Simulation summary

Within r2SCAN+rVV10, monoclinic lead phosphate is found to have a Pb 6s orbital occupancy per atom of 1.9, a mean energy of the filled lead 6s states measured from the valence band edge of -5.11 eV, a Pb 6p orbital occupancy per atom of 0.9, a mean energy of the filled lead 6p states measured from the valence band edge of -3.85 eV, a P 3p orbital occupancy per atom of 1.0 and a mean energy of the filled phosphorus 3p states measured from the valence band edge of -5.16 eV.
Y₂Pd₃Pt₃ (No. 47) was studied in r2SCAN meta-GGA, where its Y 4d orbital occupancy per atom equals 2.1, its yttrium 4d band centre (filled states only, Fermi level at zero) equals -3.04 eV, its Pd 4d orbital occupancy per atom equals 9.3, its palladium 4d band centre (filled states only, Fermi level at zero) equals -2.64 eV, its Pt 5d orbital occupancy per atom equals 9.0 and its platinum 5d band centre (filled states only, Fermi level at zero) equals -2.81 eV.
Y2FeGa3 (P63/mmc) was studied in r2SCAN meta-GGA, where its Y 4d orbital occupancy per atom equals 2.2, its yttrium 4d band centre (filled states only, Fermi level at zero) equals -2.20 eV, its Fe 3d orbital occupancy per atom equals 6.6, its iron 3d band centre (filled states only, Fermi level at zero) equals -2.65 eV, its Ga 4s orbital occupancy per atom equals 1.1 and its gallium 4s band centre (filled states only, Fermi level at zero) equals -6.71 eV.
Within r2SCAN meta-GGA, K₂NbO₂F₃ (No. 62) is found to have a K 3p orbital occupancy per atom of 6.0, a mean energy of the filled potassium 3p states measured from the valence band edge of -10.70 eV, a Nb 4d orbital occupancy per atom of 2.5, a mean energy of the filled niobium 4d states measured from the valence band edge of -3.10 eV, an O 2p orbital occupancy per atom of 4.8 and a mean energy of the filled oxygen 2p states measured from the valence band edge of -1.40 eV.
Within r2SCAN meta-GGA, Y₂Ni₄RhSi₃ (No. 115) is found to have an Y 4d orbital occupancy per atom of 2.2, an yttrium 4d band centre (filled states only, Fermi level at zero) of -2.87 eV, a Ni 3d orbital occupancy per atom of 8.9, a nickel 3d band centre (filled states only, Fermi level at zero) of -2.34 eV, a Rh 4d orbital occupancy per atom of 8.4 and a rhodium 4d band centre (filled states only, Fermi level at zero) of -2.84 eV.
Within r2SCAN meta-GGA, Ca₄EuO(BO₃)₃ (europium calcium oxyborate) (No. 8) is found to have an O 2p orbital occupancy per atom of 5.1 and a mean energy of the filled oxygen 2p states measured from the valence band edge of -2.82 eV.
Within r2SCAN meta-GGA, Sc6Co5Pd (Cmmm) is found to have a Sc 3d orbital occupancy per atom of 2.0, a scandium 3d band centre (filled states only, Fermi level at zero) of -1.76 eV, a Co 3d orbital occupancy per atom of 7.9, a cobalt 3d band centre (filled states only, Fermi level at zero) of -1.71 eV, a Pd 4d orbital occupancy per atom of 9.2 and a palladium 4d band centre (filled states only, Fermi level at zero) of -3.80 eV.
BiPt₂O₄ (No. 88) was studied in r2SCAN meta-GGA, where its O 2p orbital occupancy per atom equals 4.9 and its oxygen 2p band centre (filled states only, Fermi level at zero) equals -4.75 eV.
Within r2SCAN meta-GGA, Sr₂CuSn₆ (No. 38) is found to have a Cu 3d orbital occupancy per atom of 9.7, a copper 3d band centre (filled states only, Fermi level at zero) of -3.51 eV, a Sn 5s orbital occupancy per atom of 1.5, a tin 5s band centre (filled states only, Fermi level at zero) of -7.17 eV, a Sn 5p orbital occupancy per atom of 2.9 and a tin 5p band centre (filled states only, Fermi level at zero) of -2.47 eV.
C₁₂H₁₅NOS (No. 2) was studied in r2SCAN+rVV10, where its C 2p orbital occupancy per atom equals 2.8, its mean energy of the filled carbon 2p states measured from the valence band edge equals -5.39 eV, its H 1s orbital occupancy per atom equals 0.6, its mean energy of the filled hydrogen 1s states measured from the valence band edge equals -5.98 eV, its O 2p orbital occupancy per atom equals 4.7 and its mean energy of the filled oxygen 2p states measured from the valence band edge equals -3.61 eV.
TlCeCr₂O₈ (No. 12) was studied in r2SCAN+U, where its Tl 6s orbital occupancy per atom equals 1.9, its mean energy of the filled thallium 6s states measured from the valence band edge equals -4.26 eV, its Tl 6p orbital occupancy per atom equals 0.4, its mean energy of the filled thallium 6p states measured from the valence band edge equals -5.18 eV, its Ce 5d orbital occupancy per atom equals 1.0 and its mean energy of the filled cerium 5d states measured from the valence band edge equals -5.37 eV.
Ni13Zn3 (Amm2) was studied in r2SCAN meta-GGA, where its Ni 3d orbital occupancy per atom equals 8.9, its nickel 3d band centre (filled states only, Fermi level at zero) equals -2.07 eV, its Zn 3d orbital occupancy per atom equals 10 and its zinc 3d band centre (filled states only, Fermi level at zero) equals -7.43 eV.